| Crystal | Space group | Case | Method | Remark | Result | experiment |
|---|---|---|---|---|---|---|
| ZnIn2Se4 | I-4 | at 600 K | r²SCAN+rVV10 | - | frequency below which phonons contribute 50% of κL in 100 nm grains 39 cm-1; frequency below which phonons contribute 90% of κL in 100 nm grains 73 cm-1 | - |
| B2C2Sr | I4/mcm, No. 140 | at T = 600 K | r2SCAN meta-GGA | - | intragrain lattice thermal conductivity along a for a grain size of 100 nm 20 W/mK; intragrain lattice thermal conductivity along b for a grain size of 100 nm 20 W/mK; lattice contribution to the thermal conductivity along c within one grain of size 100 nm 3.8 W/mK | - |
| B2 FeTi | - | holes | r²SCAN + spin-orbit coupling | The undoped crystal's own electrons and holes change the coefficient by 10 μV/K or more up to 10²¹ per cm³ at 300 K, up to 10²¹ at 600 K and up to 10²¹ at 900 K, and the second set's often at heavier doping and lower temperature too. Those values hang on the overlap, and on giving electrons and holes the same relaxation time. HSE06 gives these bands no gap | S at carrier concentration 1e+18 cm⁻³ and T = 900 K 12 μV K⁻¹; S at carrier concentration 1e+19 cm⁻³ and T = 900 K 12 μV K⁻¹; S at carrier concentration 1e+20 cm⁻³ and T = 900 K 12 μV K⁻¹; S at carrier concentration 1e+21 cm⁻³ and T = 900 K 14 μV K⁻¹ | - |
| PdSnF6 | P-31c | at 300 K | r2SCAN meta-GGA | - | frequency below which phonons contribute 50% of κL 47 cm-1; frequency below which phonons contribute 90% of κL 122 cm-1 | - |
| MgMoO6Sr2 | I4/m, No. 87 | holes | HSE06 + spin-orbit coupling | - | S at carrier concentration 1e+18 cm⁻³ and T = 600 K 804 μV K⁻¹; S at carrier concentration 1e+19 cm⁻³ and T = 600 K 606 μV K⁻¹; S at carrier concentration 1e+20 cm⁻³ and T = 600 K 407 μV K⁻¹; S at carrier concentration 1e+21 cm⁻³ and T = 600 K 212 μV K⁻¹ | - |
| O5Si2Sr | Cmce, No. 64 | at T = 600 K | r2SCAN meta-GGA | - | a-axis lattice thermal conductivity 4.6 W/mK; lattice thermal conductivity along [010] 3.8 W/mK; κ_lat (c axis) 1.9 W/mK | - |
| molybdomenite (O3PbSe) | - | - | r2SCAN meta-GGA | - | dNN(Se–O) 1.69 angstrom; dNN(Pb–O) 2.49 angstrom | - |
| Ga2S3 | Imm2, No. 44 | at T = 600 K | r2SCAN meta-GGA | - | median heat-carrier speed in the least thermally conductive direction 1.9 km s⁻¹; median lifetime of heat-carrying phonons along the direction of lowest thermal conductivity 20 ps | - |
| hexagonal close-packed Al | - | - | r2SCAN meta-GGA | - | electron-phonon coupling strength 0.44; partial λ of the lowest three phonon branches relative to λ_tot 43 %; superconducting transition temperature 0.79 K; anisotropic Tc 0.83 K; superconducting transition temperature from the McMillan formula 0.95 K; critical temperature Tc estimated with the Allen–Dynes equation 0.96 K | Al (Fm-3m): superconducting temperature = 1.18 K (bulk); Al (fcc, Fm-3m): electron–phonon coupling constant = 0.42 (proximity tunnelling spectroscopy) |
| Sc2IrO6 | P42/mnm | - | r2SCAN meta-GGA | - | magnetization M 0.00 μB per atom | - |
| half-Heusler BiCoHf | - | at T = 600 K | r2SCAN meta-GGA | - | 3rd-order/2nd-order force ratio in percent for thermal displacements with classical statistics 17; four-phonon share of heat-carrying phonon scattering in per cent 8; coherence contribution to lattice thermal conductivity in percent 1 | - |
| N2ScY | R-3m, No. 166 | holes | HSE06 + spin-orbit coupling | - | maximum power factor divided by relaxation time at 300 K 9.9 ×10¹⁰ W/(m K² s); maximum power factor divided by relaxation time at 600 K 29 ×10¹⁰ W/(m K² s); maximum power factor divided by relaxation time at 900 K 56 ×10¹⁰ W/(m K² s) | - |